Simulation summary

compound  symmetry  system  theory  remark  result  lab value
amorphous Si2N2O with 1.7 NH2, 3.4 OH and 3.4 NH per nm²  -  reaction O-H* + HfCl4 → O-HfCl3* + HCl, 1.18 nm² cell, gas at 10 Pa  transition-state theory on ωB97M-V//r2SCAN+rVV10  r2SCAN+rVV10 missed its lab check on sticking probabilities; includes a surface proton's move; its edge-sharing tetrahedra may be unusually reactive; one patch of a glass that a learned potential made; the saddle may be that of another motion; the slab has a lower form  activation energy of the reaction from the adsorbed state, from the local Arrhenius slope at 250 °C 0.98 eV; log10(k/s⁻¹) from the adsorbed state at 250 °C 3.1  -
monoclinic zirconium oxide  -  Cu at the Zr position (Cu$_{Zr}$), charge +1, spin 1, about C1 symmetry, nucleus: Cu with 4 O at 1.80 to 1.84 Å, part of the defect, 1.84 Å from the atom with the most spin  r2SCAN on HSE06 geometries  a lower, rearranged state exists  ∫(ρ↑ − ρ↓) dV over the atom's Voronoi cell 0.037 electrons  -
Pca2₁ ZrO$_2$ with 3.12% Ca on cation sites, compensated by vacancies on 1.56% of O sites  -  (001) film at -3% biaxial strain, one quasi-random Zr31CaO63 cell, uniform polarization reversal with oxygen crossing the cation planes, through Pbcm  DFT (r2SCAN)  not checked against measurements  ferroelectric switching barrier 110.0 meV per formula unit; energy difference between the reversed and initial states at fixed dopant positions -0.1 meV per formula unit; spontaneous polarization P$_s$ (half the switched charge along c) 63.7 μC/cm2  -
ScBe5  P6/mmm  -  DFT (r2SCAN)  -  unit-cell parameter a 4.530 angstrom; lattice constant c 3.515 angstrom  a = 4.55, c = 3.5 Å (CaCu5 type)
gas-phase dissociative ionization e⁻ + Nb(NtBu)H → NbH + NtBu⁺ (rearranged) + 2 e⁻  -  -  PBE0-D3(BJ)//ωB97X-D3(BJ)  not checked against measurements  0 K thermochemical limit for the reaction 11.15 eV  -
Σ3 (110) twist grain boundary in diamond-cubic C  -  -  hybrid DFT (HSE06)  not checked against measurements  E$_{GB}$ 4.382 J/m2  -
bare Mo(110)  -  intact adsorbed HBr, coverage 0.89 per nm²  r2SCAN on r2SCAN+rVV10 geometries  at best metastable, as a reacted form is lower  adsorbate-modified work function 4.15 eV  -
intermediate of the gas-phase ligand exchange Cu(acac)2 + AlH3 → CuH(acac) + AlH2(acac)  -  doublet, with both the old and the new bonds; acac: acetylacetonate  r2SCAN-D4//ωB97X-D3(BJ)  not checked against measurements  ΔH(298 K) relative to separated reactants -131.1 kJ mol⁻¹  -
1H-MoSe$_2$ monolayer, free-standing, with one top-side Se point vacancy and one Pt atom  -  at the transition state for passing through  r2SCAN+rVV10  -  energy required to deform the sheet 4.79 eV  -
α-quartz silicon dioxide  P3$_2$21  vanadium at the Si position, in its lowest form at each charge  DD-r2SCAN  not checked against measurements  (0/+) charge transition level above the VBM 3.83 eV; linear pressure coefficient of ε(+1/0) − E$_{VBM}$ 47 meV/GPa; pressure coefficient of E$_C$ − ε(+1/0) 82 meV/GPa  -
monoclinic HfO$_2$ (P21/c) alloyed with Sn at 6.25% of the metal sites  -  clamped to the polar phase's (001) plane at +2% biaxial strain, in its own lowest orientation, one quasi-random Hf30Sn2O64 cell  r2SCAN+rVV10  -  monoclinic angle β 99.3 deg; unit-cell volume per cation site 34.45 Å^3; σ$_∥$ (mean in-plane stress, tensile positive) -0.1 GPa  -
isolated neutral Be–V diatomic system  -  lowest electronic state found, head-on collision, by centre-of-mass energy  scalar-relativistic MP2  not checked against measurements; less sure, as one determinant describes the pair poorly  minimum internuclear distance at a collision energy of 10 eV 1.157 angstrom  -